* Na on Ru's site in amorphous Ru80P20, mean over sites: RPBE on r2SCAN geometries (remark: not checked against measurements; a learned potential made the glass; only 1 site gave a value; sites were chosen for an easy hop of the host's atom) ΔE‡ for the hop into a neighboring Ru vacancy 0.21 eV
* TaN (P-6m2), Br interstitial defect (Br_i), Br on the N site with the host atom pushed off it, p(HBr) = p(H2) = 1 bar, assuming no compound formation: RPBE on rescaled r2SCAN geometries (remark: not checked against measurements; the small cell strains the interstitial, raising its energy) base-10 logarithm of the solid solubility of bromine at 100 °C in atoms per matrix atom -168.6, base-10 logarithm of the solid solubility of bromine at 400 °C in atoms per matrix atom -95.9, base-10 logarithm of the solid solubility of bromine at 800 °C in atoms per matrix atom -62.1
* otherwise H-covered Al0.5Ga0.5N(0001), reaction CH3* + H* → CH4(g) (recombinative desorption) at two neighbouring top atoms (Ga-CH3 and Ga-H), 3/4 of top-layer atoms capped by H, 1.02 nm² supercell: transition-state theory on rev-vdW-DF2//r2SCAN+rVV10 (remark: r2SCAN+rVV10 missed its lab check on barriers; one random arrangement of the alloy) log₁₀[k(700 °C)/s⁻¹] for the barrier-crossing step 1.8, log₁₀[k(900 °C)/s⁻¹] for the barrier-crossing step 3.7, log₁₀[k(1100 °C)/s⁻¹] for the barrier-crossing step 5.1
* encounter complex in the gas-phase protolytic reaction of MoOCl4 with PH3 yielding MoO(PH2)Cl3 and HCl, spin multiplicity 1: PW6B95-D3(BJ)//ωB97X-D3(BJ) (remark: not checked against measurements) H_rel (298 K, separated reactants as zero) -37.9 kJ/mol
* H3PO4-mediated hydrolytic cleavage of the silicon–hydrogen bond of SiH2(SiH3)-H (a molecular model of silicon) in water, extra explicit H2O: 3, etchant: 1 mol/L, pathway: direct, no adduct: ωB97M-V/SMD//B3LYP-D4 (remark: this method missed its lab check) ΔGRC relative to isolated reactants (T = 25 °C) 31.3 kJ/mol, Gibbs free energy of activation for Si–O bond formation, Si–H bond cleavage and 3 H transfers at 25 °C relative to the separated reactants 136.0 kJ/mol, ΔG of the product complex vs. separated reactants (25 °C) -25.2 kJ/mol
* amorphous In-Ga-Zn oxide (In:Ga:Zn = 1:4:1), In atom (bonded to 6 O; 3.56 Å from the defect) at an O vacancy (charge +2; the missing O was bonded to 1 Ga and 2 Zn; nearest metals Ga at 2.2 Å, Zn at 2.4 Å, Zn at 2.6 Å, Ga at 3.2 Å and Ga at 3.5 Å): HSE06 on r2SCAN geometries (remark: such values missed their lab check, which had only other elements; a learned potential made the glass; includes a lasting rearrangement of the glass) quadrupole coupling constant C_Q of ¹¹⁵In -165 MHz
* polar orthorhombic HfO2 (Pca2_1), Si-Si pair (Si_Hf–Si_Hf), charge -1, spin 1/2, about C1 symmetry, nucleus: Hf with 7 O at 2.05 to 2.68 Å, 3.24 Å from the atom with the most spin: r2SCAN on HSE06 geometries (remark: this charge is never the stable one; the electron may be partly the host's own) spin-up minus spin-down electron count in the atom's Voronoi cell 0.006 electrons
* the aqueous cleavage of the Ge-Ge bond of GeH-Ge at a corner of a ten-atom cage cut from germanium and capped with H, as on a (111) face (a cluster model of germanium) by OH⁻, 3 further explicit waters, etchant at 1 mol/L, direct path with no adduct: PBE0-D3(BJ)/SMD//B3LYP-D4 (remark: this method missed its lab check) ΔGRC relative to isolated reactants (T = 25 °C) 24.5 kJ/mol, relative Gibbs energy ΔG of the intermediate (bond cleaved, incoming group bound to the central atom, 25 °C, separated reactants as zero) 91.1 kJ/mol, ΔG(separated reactants → TS2) at 25 °C (H transfer) 123.4 kJ/mol, ΔG of the product complex vs. separated reactants (25 °C) 61.1 kJ/mol